Calculated properties

ωB97X-D3(BJ) predicts that the gas-phase abstraction Ir(acac)3 + OH → Ir(CH3C(O)CHC(CH2)O)(acac)2 + H2O (acac: acetylacetonate) has a Hirshfeld stockholder charge on the first product's iridium atom of 0.37 e, an O–H internuclear separation for the new bond in the second-listed product of 0.96 Å, a Mayer bond order (MBO) of the newly formed O–H bond in the second product of 1.00 and a Hirshfeld charge on O in the second product of -0.33 e.